Computed values

Within r²SCAN, Sn3NbS8 (space group R-3m, No. 166) is found to have a lowest optical phonon at the zone centre (negative if imaginary) of -48.60 cm⁻¹.

Within r²SCAN, cubic Laves phase lanthanum dialuminide is found to have a lowest optical phonon at the zone centre (negative if imaginary) of 106.8 cm⁻¹.

Ga3AlAs4 (space group P3m1) (+1.5% uniaxial strain along [0001]) was studied in GFN1-xTB (tight binding), where its lowest optical phonon at the zone centre (negative if imaginary) equals 39.58 cm⁻¹.

Within PBEsol, a 2D form of arsenic telluride (As2Te3) is found to have a lowest optical phonon at the zone centre (negative if imaginary) of 37.27 cm⁻¹.

Within MACE-MPA-0 (machine-learned potential), tungsten diboride (WB2) (space group P6/mmm, No. 191) (at the lattice parameters of MgB2) is found to have a lowest optical phonon at the zone centre (negative if imaginary) of 125.4 cm⁻¹.

ordered Sn0.5Ge0.25Si0.25 (space group P3m1, No. 156) (pressure: 1.5 GPa) was studied in PET-OMat-S (machine-learned potential), where its lowest optical phonon at the zone centre (negative if imaginary) equals 36.95 cm⁻¹.

Within PBE, gallium niobate (GaNbO4) (space group Cmmm, No. 65) (+1% isotropic strain within the (001) plane) is found to have a lowest optical phonon at the zone centre (negative if imaginary) of -56.27 cm⁻¹ and a mean electronic relative permittivity of 5.662.

Within PBEsol, InScO3 (space group R-3) is found to have a lowest optical phonon at the zone centre (negative if imaginary) of 139.2 cm⁻¹, a mean electronic relative permittivity of 4.739, a long-wavelength refractive index (mean over directions) of 2.177 and a birefringence (extraordinary less ordinary index) of -0.066.

ordered AlP0.5As0.25Sb0.25 (space group P-42m, No. 111) (uniaxial [110] strain of -1.2%) was studied in MACE-MPA-0 (machine-learned potential), where its lowest optical phonon at the zone centre (negative if imaginary) equals 87.80 cm⁻¹.

Within PET-OMat-S (machine-learned potential), a 2D form of cadmium iodide (CdI2) is found to have a lowest optical phonon at the zone centre (negative if imaginary) of 45.65 cm⁻¹.

Within SevenNet-l3i5 (machine-learned potential), Sr2AsF (space group P4/mmm, No. 123) is found to have a lowest optical phonon at the zone centre (negative if imaginary) of 37.19 cm⁻¹.

B1 aluminum nitride (-4.5% isotropic strain within the (110) plane) was studied in PBE, where its lowest optical phonon at the zone centre (negative if imaginary) equals 478.5 cm⁻¹.

PtPd2Fe (space group Pmmm, No. 47) was studied in EAM (force field), where its lowest optical phonon at the zone centre (negative if imaginary) equals 91.67 cm⁻¹.

ordered Mg0.5Zn0.5SnO2 (space group P4mm, No. 99) was studied in SevenNet-0+D3(BJ) (machine-learned potential), where its lowest optical phonon at the zone centre (negative if imaginary) equals -30.65 cm⁻¹.

ordered W0.5Mo0.5S2 (space group P-6m2, No. 187) was studied in rev-vdW-DF2, where its lowest optical phonon at the zone centre (negative if imaginary) equals 28.71 cm⁻¹.

Within PBE, OsMnTi2 (space group Fm-3m, No. 225) (pressure: 4.5 GPa) is found to have a lowest optical phonon at the zone centre (negative if imaginary) of 206.8 cm⁻¹.

Within PET-OMat-S (machine-learned potential), strontiofluorite (strontium fluoride) is found to have a lowest optical phonon at the zone centre (negative if imaginary) of 199.3 cm⁻¹.

Within PET-OMat-S (machine-learned potential), InRh3Fe2 (space group P-3m1, No. 164) is found to have a lowest optical phonon at the zone centre (negative if imaginary) of 115.4 cm⁻¹.

CuNiCo (space group P3m1, No. 156) was studied in MACE-MPA-0 (machine-learned potential), where its lowest optical phonon at the zone centre (negative if imaginary) equals 105.2 cm⁻¹.

Within LDA, PbSiC2 (space group P3m1, No. 156) is found to have a lowest optical phonon at the zone centre (negative if imaginary) of 139.0 cm⁻¹.

Within PBEsol, ZnLi3 (space group Fm-3m, No. 225) (at the lattice parameters of Li3Au) is found to have a lowest optical phonon at the zone centre (negative if imaginary) of 197.6 cm⁻¹.

Within PBE, Al2PCl (space group Pmn2_1, No. 31) is found to have a lowest optical phonon at the zone centre (negative if imaginary) of 47.93 cm⁻¹, a mean electronic relative permittivity of 6.944 and a long-wavelength refractive index (mean over directions) of 2.635.

Within LDA, SnTl4S4 (space group P-43m, No. 215) is found to have a lowest optical phonon at the zone centre (negative if imaginary) of 23.08 cm⁻¹.

VHfBa2O6 (space group P4/mmm, No. 123) was studied in PET-OMat-S (machine-learned potential), where its lowest optical phonon at the zone centre (negative if imaginary) equals -372.1 cm⁻¹.